formula; symmetry; method; result
YPdAuIn; F-43m; DFT-r2SCAN; "Y 4d PDOS per atom integrated over occupied states 2.1; yttrium 4d band centre (filled states only, Fermi level at zero) -2.89 eV; Pd 4d PDOS per atom integrated over occupied states 9.4; palladium 4d band centre (filled states only, Fermi level at zero) -2.92 eV; Au 5d PDOS per atom integrated over occupied states 9.6; gold 5d band centre (filled states only, Fermi level at zero) -5.08 eV"
La4MgMn3O12; P-1; r2SCAN+U; "La 5d PDOS per atom integrated over occupied states 1.1; lanthanum 5d band centre (filled states only, Fermi level at zero) -4.40 eV; La 4f PDOS per atom integrated over occupied states 0.2; lanthanum 4f band centre (filled states only, Fermi level at zero) -3.48 eV; Mn 3d PDOS per atom integrated over occupied states 4.9; manganese 3d band centre (filled states only, Fermi level at zero) -4.76 eV"
BaAuGa2; R-3m; DFT-r2SCAN; "Ba 5p PDOS per atom integrated over occupied states 5.9; barium 5p band centre (filled states only, Fermi level at zero) -13.73 eV; Au 5d PDOS per atom integrated over occupied states 9.5; gold 5d band centre (filled states only, Fermi level at zero) -5.02 eV; Ga 4s PDOS per atom integrated over occupied states 1.4; gallium 4s band centre (filled states only, Fermi level at zero) -5.83 eV"
BaEu(OH)2Cl2; P3m1; DFT-r2SCAN; "Ba 5p PDOS per atom integrated over occupied states 5.9; centroid of the occupied Ba 5p PDOS (E_VBM = 0) -14.61 eV; Eu 5d PDOS per atom integrated over occupied states 0.8; centroid of the occupied Eu 5d PDOS (E_VBM = 0) -5.92 eV; Eu 4f PDOS per atom integrated over occupied states 7.0; centroid of the occupied Eu 4f PDOS (E_VBM = 0) -0.15 eV"
La3Ni2Si2N3; I4/mmm; DFT-r2SCAN; "La 5d PDOS per atom integrated over occupied states 1.6; lanthanum 5d band centre (filled states only, Fermi level at zero) -2.79 eV; La 4f PDOS per atom integrated over occupied states 0.2; lanthanum 4f band centre (filled states only, Fermi level at zero) -2.27 eV; Ni 3d PDOS per atom integrated over occupied states 8.9; nickel 3d band centre (filled states only, Fermi level at zero) -2.44 eV"
ZnTiSn(PO4)3; R3c; r2SCAN+U; "Zn 3d PDOS per atom integrated over occupied states 10; centroid of the occupied Zn 3d PDOS (E_VBM = 0) -7.26 eV; Ti 3d PDOS per atom integrated over occupied states 2.1; centroid of the occupied Ti 3d PDOS (E_VBM = 0) -3.50 eV; Sn 5s PDOS per atom integrated over occupied states 0.6; centroid of the occupied Sn 5s PDOS (E_VBM = 0) -11.16 eV"
CeGdAs; I4/mmm; DFT-r2SCAN; "Ce 5d PDOS per atom integrated over occupied states 2.5; cerium 5d band centre (filled states only, Fermi level at zero) -1.86 eV; Ce 4f PDOS per atom integrated over occupied states 1.2; cerium 4f band centre (filled states only, Fermi level at zero) -0.43 eV; Gd 5d PDOS per atom integrated over occupied states 2.1; gadolinium 5d band centre (filled states only, Fermi level at zero) -2.31 eV"
Sc6BiSb3As2; C2/m; DFT-r2SCAN; "Sc 3d PDOS per atom integrated over occupied states 1.8; scandium 3d band centre (filled states only, Fermi level at zero) -2.28 eV; Bi 6s PDOS per atom integrated over occupied states 1.7; bismuth 6s band centre (filled states only, Fermi level at zero) -11.08 eV; Bi 6p PDOS per atom integrated over occupied states 3.9; bismuth 6p band centre (filled states only, Fermi level at zero) -2.44 eV"
CsK2OsBr8; P2/m; r2SCAN+rVV10; "Cs 5p PDOS per atom integrated over occupied states 6.0; cesium 5p band centre (filled states only, Fermi level at zero) -7.74 eV; K 3p PDOS per atom integrated over occupied states 6.0; potassium 3p band centre (filled states only, Fermi level at zero) -13.08 eV; Os 5d PDOS per atom integrated over occupied states 6.3; osmium 5d band centre (filled states only, Fermi level at zero) -3.30 eV"
RbUO3I; P21/m; r2SCAN+rVV10; "O 2p PDOS per atom integrated over occupied states 4.4; centroid of the occupied O 2p PDOS (E_VBM = 0) -3.16 eV; I 5p PDOS per atom integrated over occupied states 5.3; centroid of the occupied I 5p PDOS (E_VBM = 0) -1.06 eV"
Gd4IrIn; F-43m; DFT-r2SCAN; "Gd 5d PDOS per atom integrated over occupied states 2.1; gadolinium 5d band centre (filled states only, Fermi level at zero) -1.70 eV; Gd 4f PDOS per atom integrated over occupied states 7.0; gadolinium 4f band centre (filled states only, Fermi level at zero) -5.37 eV; Ir 5d PDOS per atom integrated over occupied states 8.0; iridium 5d band centre (filled states only, Fermi level at zero) -2.74 eV"
Ti3NbSn2; P-3m1; DFT-r2SCAN; "Ti 3d PDOS per atom integrated over occupied states 3.0; titanium 3d band centre (filled states only, Fermi level at zero) -1.70 eV; Nb 4d PDOS per atom integrated over occupied states 4.5; niobium 4d band centre (filled states only, Fermi level at zero) -1.87 eV; Sn 5s PDOS per atom integrated over occupied states 1.3; tin 5s band centre (filled states only, Fermi level at zero) -8.52 eV"